Simulation summary

According to r2SCAN, of the electrons alone, at long wavelengths, cesium tin fluoride (CsSnF<sub>3</sub>) (#161) has a refractive index of 1.598 and a birefringence of 0.000. At the r2SCAN+rVV10 level, Cu<sub>2</sub>BaAs<sub>2</sub> (#139) shows a width of the clear window above the lowest plasmon of 0.00 eV, a width of the hyperbolic range of photon energy of 0.33 eV, a chroma C* of 6, a lightness L* of 65, a redness a* of 1 and a yellowness b* of 6. At the r²SCAN level, MgAg<sub>2</sub>F<sub>4</sub> (#139) shows an electronic permittivity by r2SCAN of 2.81. According to HSE, Ra2P2Se6 (P21/c) has a calculated least direct gap of 3.16 eV and a calculated band gap with spin-orbit coupling of 2.94 eV. At the r2SCAN+rVV10 level, TiMgCl<sub>6</sub> (#146) (gap: G0W0, wavelength: 238, thickness: 500) shows a calculated Kane energy of the transition across the least direct gap of 0.33 eV. At the r²SCAN level, ThCoSi3 (I4mm) shows a resistivity at 300 K of a square wire 8 nm wide in r2SCAN of 33.8 μΩ cm. At the GGA-PBE level, Ga<sub>2</sub>Pd<sub>2</sub>Ca (#139) (wavelength: 633, thickness: 10) shows a least plasma energy over polarisations of 4.86 eV, a reflectance at 633 nm of 74 %, a plasmonic quality −ε1/ε2 at 633 nm of 1.36, a lightness L* of 85, a redness a* of 1 and a yellowness b* of 18. According to r2SCAN+D4, ScSeI (#59) has a volume of 31 Å³ per atom. According to r2SCAN+D4, AlGaBr<sub>4</sub> (#121) has a density of 3.52 g/cm³ and an energy above competing phases of 13 meV/atom. According to r2SCAN+rVV10, Sn<sub>2</sub>BaS<sub>5</sub> (#227) has a magnetic moment of 0.0 μB per atom. At the r²SCAN level, Ni<sub>7</sub>Ca<sub>4</sub>Ge<sub>6</sub> (#229) shows a largest atomic moment of 0.76 μB, a magnetisation of 0.00 T, a size of the spin polarisation at Fermi level of 0.0 % and a lead of parallel spins over the best other order of -34 meV per magnetic atom. According to r2SCAN+rVV10, aluminum antimonide (AlSb) has a mean mass of the heavier carrier of 0.38 mₑ. According to GGA-PBEsol, YSbSe (#139) has a volume of 25 Å³ per atom. At the r²SCAN level, MnCr<sub>2</sub>B<sub>12</sub> (#58) shows a magnetic moment of 0.0 μB per atom. At the r²SCAN level, CdCaSbBr (#164) shows an electron effective mass of 0.40 electron masses. According to GGA-PBEsol, Au<sub>4</sub>Sr<sub>3</sub> (#148) (wavelength: 633, thickness: 10) has a least plasma energy over polarisations of 3.09 eV and a ratio of the second-greatest to the greatest of the three principal plasma energies of 0.85.